crystal & space group & system & method & result \\
\hline
Y2Rh4In3 & P-3m1 & - & AM05 & electronic DOS in a window of about ±0.2 eV centered on the Fermi energy 0.295 states/eV per atom \\
hexagonal Ti$_{4}$NiGaN$_{2}$ & P-6m2 & uniaxial [1-100] strain of -0.5% & LAK & electronic DOS in a window of about ±0.2 eV centered on the Fermi energy 0.627 states/eV per atom \\
hexagonal YRu & P6$_{3}$/mmc & - & PBEsol & electronic DOS in a window of about ±0.2 eV centered on the Fermi energy 0.411 states/eV per atom; mean Fermi velocity ⟨v$_{F}$⟩ 6.761 10⁵ m/s; G$_{H}$ 40.58 GPa; Hill-averaged Young's modulus 108.2 GPa; ΔE relative to the CsCl-type structure 49.26 meV per atom; VRH Poisson's ratio 0.333 \\
tetragonal Pt$_{3}$Mg & I4/mmm & - & PBEsol & electronic DOS in a window of about ±0.2 eV centered on the Fermi energy 1.100 states/eV per atom; mean Fermi velocity ⟨v$_{F}$⟩ 2.500 10⁵ m/s; G$_{H}$ 76.42 GPa; Hill-averaged Young's modulus 204.2 GPa; elastic stiffness constant C$_{11}$ 283.4 GPa; elastic stiffness constant C$_{12}$ 168.9 GPa \\
In2Al3N3P2 & R3m & +3% uniaxial strain along [0001] & HSE06 & electronic DOS in a window of about ±0.2 eV centered on the Fermi energy 0.051 states/eV per atom \\
orthorhombic In$_{5}$PSb$_{4}$ & Cmmm & - & PBEsol & electronic DOS in a window of about ±0.2 eV centered on the Fermi energy 0.476 states/eV per atom \\
orthorhombic LaPdSi$_{2}$ & Cmcm & - & vdW-DF & electronic DOS in a window of about ±0.2 eV centered on the Fermi energy 0.417 states/eV per atom \\
Z-phase TaCrN & - & - & LDA & electronic DOS in a window of about ±0.2 eV centered on the Fermi energy 0.363 states/eV per atom \\